Calculated properties

(101) surface of α-cristobalite SiO2 with 4.9 Q³ silanols/nm², band of the O-H stretch of hydrogen-bonded OH bonded to Si (one mode per cell) at the reacting site before the step Zn-O-H* + HfCl4 → Zn-O-HfCl3* + HCl (earlier: ZnMe2 binds at O-H and loses Me as CH4, then H2O replaces the grafted group's Me with OH, releasing CH4), 1.6 nm² per periodic cell
functional: rev-vdW-DF2
remark: such values missed their lab check in r2SCAN+rVV10
wave number (harmonic): 2907 1/cm